Simulation summary

compound, symmetry, functional, compression modulus [GPa]
hexagonal dipotassium monosulfide (K2S), P6_3/mmc, r2SCAN+rVV10, 24